ScAu2(001) surface (space group #139), 4.4 Å thick film
functional: r2SCAN meta-GGA
N(E) within ~0.2 eV of EF: 0.734 states/eV per atom

Ti5NbN6 (space group #12)
functional: DFT (PBEsol)
lattice constant a: 13.06 Å
lattice parameter b: 2.996 Å
lattice parameter c: 5.999 Å
density ρ: 6.052 g/cm^3
average nearest-neighbor distance ⟨dNN⟩: 2.092 Å
conventional unit cell angle β: 103.3 degrees

GaAl5As4Sb2 (space group #1), Si atom occupying an Al lattice site (site 3 of 5), sublattice concentration 1/10
functional: DFT-LDA
remark: doubtful
net spin magnetisation per cell: 0.002 μ_B
max. atomic spin moment ms: 0.000 μ_B

PdNi (space group #166)
functional: DFT (PBE)
atomic volume: 13.4 Å^3/atom

ZnCl2 (space group I-42d)
functional: HSE06@PBE
computed Eg (direct): 5.563 eV

trigonal BaSi2(11-20) surface (space group #164), 4.1 Å thick film
functional: DFT (PBEsol)
work function Φ: 2.95 eV

NaVO2 (space group #12), neutral vacancy on the Na sublattice, biaxially strained by +1.5% in the (001) plane ({0001} in hexagonal notation), cell of 36 atoms
functional: WC
remark: not the ground state
net spin magnetisation per cell: 17 μ_B
max. atomic spin moment ms: 1.805 μ_B

K4IrO4 (space group I4/m)
functional: MACE-MPA-0+D3(BJ) (machine-learned potential)
formation energy per atom: -1.41 eV atom⁻¹